Calculated properties

| Formula | Case | Functional | Remark | Initial-state chemical shift of the Zn 1s binding energy from its mean in the defect-free film [eV] | Initial-state Zn 1s core-level binding energy shift relative to the same atom in the defect-free structure [eV] |
|---|---|---|---|---|---|
| amorphous Ga-Zn oxide (Ga:Zn = 1:2) | Zn atom (with a share of the trapped electrons; neighbours O at 1.86 and 2.18 Å; nearest metal Ga at 2.42 Å; 2.61 Å from the defect) at interstitial H (charge -1; as a hydroxyl; nearest metals Ga at 2.5 Å, Zn at 2.6 Å, Zn at 2.7 Å, Zn at 2.8 Å and Ga at 2.8 Å) | r²SCAN | not checked against measurements; a learned potential made the glass; metals trap two of the electrons, and in HSE06 such forms are almost never as stable as charge +1; without the cell's charged background, about 0.2 eV higher per unit of positive charge; with the core hole its sign may differ | 1.12 | 1.10 |
| amorphous In-Zn oxide (In:Zn = 1:2) | Zn atom (bonded to 5 O; to 4 O without the defect; 3.99 Å from the defect) at an O vacancy with one H 2.9 Å away (charge -1; as H on metal; the missing O was bonded to 1 In and 3 Zn; the metals nearest to the vacant site are Zn at 1.5 Å, Zn at 1.6 Å, Zn at 1.9 Å, In at 2.7 Å and In at 2.9 Å) | r²SCAN | not checked against measurements; a learned potential made the glass; metals trap two of the electrons, and in HSE06 such forms are almost never as stable as charge +1; without the cell's charged background, about 0.2 eV higher per unit of positive charge; with the core hole its sign may differ | -0.06 | -0.26 |
| amorphous indium-zinc oxide (1:5 In:Zn) | Zn atom (bonded to 5 O; to 4 O without the defect; 2.28 Å from the defect) at interstitial H (charge -1; as a hydroxyl; nearest metals Zn at 2.3 Å, Zn at 2.5 Å, Zn at 2.5 Å, Zn at 2.5 Å and In at 2.8 Å) | r²SCAN | not checked against measurements; a learned potential made the glass; it may ionize in a larger cell; metals trap two of the electrons, and in HSE06 such forms are almost never as stable as charge +1; includes a lasting rearrangement of the glass; without the cell's charged background, about 0.2 eV higher per unit of positive charge; with the core hole its sign may differ | -0.15 | -0.23 |
| non-crystalline In–Ga–Zn oxide with [In]:[Ga]:[Zn] = 1:3:6 | Zn atom (bonded to 4 O; 3.08 Å from the defect) at interstitial H (charge -1; as H on metal; nearest metals Zn at 1.7 Å, Ga at 1.7 Å, Zn at 2.5 Å, Zn at 2.9 Å and Zn at 3.1 Å) | r²SCAN | not checked against measurements; a learned potential made the glass; usually not the lowest form at this charge; without the cell's charged background, about 0.2 eV higher per unit of positive charge; with the core hole its sign may differ | -0.40 | -0.07 |
| non-crystalline In–Ga–Zn oxide with [In]:[Ga]:[Zn] = 1:1:4 | Zn atom (bonded to 4 O; 3.12 Å from the defect) at an O vacancy with one H 3.0 Å away (charge -1; as H on metal; the missing O was bonded to 1 In and 2 Zn; the metals nearest to the vacant site are In at 1.5 Å, Zn at 1.7 Å, Zn at 2.6 Å, Ga at 3.1 Å and Zn at 3.1 Å) | r²SCAN | not checked against measurements; a learned potential made the glass; metals trap two of the electrons, and in HSE06 such forms are almost never as stable as charge +1; without the cell's charged background, about 0.2 eV higher per unit of positive charge; with the core hole its sign may differ | -0.20 | -0.16 |
| amorphous Ga-Zn oxide (Ga:Zn = 1:1) | Zn atom (with a share of the trapped electrons; neighbours O at 1.92, 2.04 and 2.37 Å; nearest metal Ga at 2.51 Å; 3.38 Å from the defect) at interstitial H (charge -1; as a hydroxyl; nearest metals Zn at 2.5 Å, Ga at 2.5 Å, Zn at 2.5 Å, Ga at 2.6 Å and Ga at 3.0 Å) | r²SCAN | not checked against measurements; a learned potential made the glass; metals trap two of the electrons; includes a lasting rearrangement of the glass; without the cell's charged background, about 0.2 eV higher per unit of positive charge; with the core hole its sign may differ | 0.77 | 0.72 |
| non-crystalline In–Ga–Zn oxide with [In]:[Ga]:[Zn] = 1:1:2 | Zn atom (bonded to 4 O; 3.20 Å from the defect) at an O vacancy (charge +2; the missing O was bonded to 1 In, 1 Ga and 1 Zn; nearest metals In at 2.2 Å, Ga at 2.3 Å, Zn at 2.4 Å, Zn at 3.2 Å and Zn at 3.3 Å) | r²SCAN | not checked against measurements; a learned potential made the glass; without the cell's charged background, about 0.2 eV higher per unit of positive charge; with the core hole its sign may differ | 0.43 | 0.20 |
| amorphous indium-zinc oxide (2:1 In:Zn) | Zn atom (bonded to 4 O; 3.10 Å from the defect) at two interstitial H from a split H2 (charge 0; as one H on metal and a hydroxyl; the metals nearest to either H are Zn at 1.7 Å, In at 2.1 Å, In at 2.6 Å, In at 2.8 Å and In at 2.9 Å) | r²SCAN | not checked against measurements; a learned potential made the glass; with the core hole its sign may differ | -0.15 | -0.04 |